| Crystal | Space group | Case | Method | Remark | Result |
|---|---|---|---|---|---|
| half-Heusler TbNiSb | - | T = 600 K | r²SCAN | - | 100 × F_cubic/F_harmonic at classical thermal displacements 20; % of heat-carrying phonon scattering from 4ph processes 14; percentage contribution of tunneling to thermal conductivity 3 |
| cubic Pt7Sb | Fm-3m | - | PBEsol with spin–orbit coupling | - | ρ(300 K) 53.0 μΩ·cm |
| Ag2CrF8 | P-1 | - | r²SCAN | - | computed band gap 0.10 eV |
| monoclinic Cu2MgSiSe3S | Cm | - | r2SCAN with spin–orbit coupling | - | intrinsic thermopower at 900 K with a scattering rate proportional to the density of states -784 μV/K |
| monoclinic BaCaVO(PO4)2 | P2_1/c | - | r2SCAN+U | - | average self-force constant of Ba 77 N/m; average self-force constant of Ca 124 N/m; average self-force constant of V 532 N/m; average self-force constant of P 1004 N/m; average self-force constant of O 327 N/m |
| half-Heusler TiRhSb | - | - | r²SCAN | - | temperature coefficient of the valence band edge at 300 K (fixed lattice) 0.11 meV/K; fixed-lattice zero-point renormalisation of the valence band edge 22 meV; phonon-induced shift of the valence band top at T = 300 K in a fixed cell 43 meV |
| tetragonal ThNCl | P4/nmm | negative charge carriers (e⁻) | r2SCAN with spin–orbit coupling | - | Seebeck coefficient S at T = 600 K and doping concentration 1e+18 cm⁻³ -541 μV/K; Seebeck coefficient S at T = 600 K and doping concentration 1e+19 cm⁻³ -344 μV/K; Seebeck coefficient S at T = 600 K and doping concentration 1e+20 cm⁻³ -161 μV/K; Seebeck coefficient S at T = 600 K and doping concentration 1e+21 cm⁻³ -42 μV/K |
| hexagonal Mn2Ge | P-62m | - | GGA-PBEsol | - | plasma frequency of the majority-spin carriers 2.7 eV; density of states at the Fermi energy in the majority spin channel 0.31 per eV per atom; electron-phonon coupling strength in the majority-spin channel 0.30; transport EPC parameter in the majority spin channel 0.33; ω_p for minority-spin electrons 1.4 eV; minority-spin density of states at the Fermi level 0.23 per eV per atom |
| orthorhombic Ge4TeSe3 | Pmn2_1 | holes | r2SCAN with spin–orbit coupling | The undoped crystal's own electrons and holes change the coefficient by 10 μV/K or more up to 10¹⁸ per cm³ at 600 K and up to 10¹⁹ at 900 K, and the second set's often at heavier doping and lower temperature too. Those values hang on the gap, and on giving electrons and holes the same relaxation time. r2SCAN usually makes a gap too narrow. HSE06 gives these bands a gap of 0.81 eV | maximum power factor per unit relaxation time (PF/τ) for Seebeck magnitudes ≥ 100 μV/K at 300 K 22 ×10¹⁰ W/(m K² s) |
| trigonal LaGaTeO6 | P-31c | T = 300 K | r²SCAN | - | lattice contribution to the thermal conductivity 7.0 W/m·K; isotopically pure κ_ph 7.0 W/m·K; κ_ph with boundary scattering for 100 nm grains 5.0 W/m·K; phononic thermal diffusivity 3.0 mm²/s; isochoric volumetric heat capacity 2.32 MJ/(m³ K); heat-capacity-weighted mean anharmonic linewidth relative to frequency (%) 1.5 |
| delafossite CuInO2 | R-3m | - | r2SCAN with spin–orbit coupling | The undoped crystal's own electrons and holes change the coefficient by 10 μV/K or more up to 10¹⁹ per cm³ at 600 K and up to 10²⁰ at 900 K, and the second set's often at heavier doping and lower temperature too. Those values, of which some even have their sign reversed, hang on the gap, and on giving electrons and holes the same relaxation time. r2SCAN usually makes a gap too narrow. HSE06 gives these bands a gap of 1.68 eV | intrinsic σ/τ along the a axis at 600 K 0.028 ×10¹⁸ per Ω m s; intrinsic σ/τ along the a axis at 900 K 0.40 ×10¹⁸ per Ω m s; σ_cc/τ at zero doping and T = 600 K 0.019 ×10¹⁸ per Ω m s; σ_cc/τ at zero doping and T = 900 K 0.27 ×10¹⁸ per Ω m s |
| 1T-PtS2 | P-3m1 | - | r2SCAN+rVV10 | - | one-dimensional rms displacement of Pt atoms at 298 K 0.081 Å; one-dimensional rms displacement of S atoms at 298 K 0.090 Å |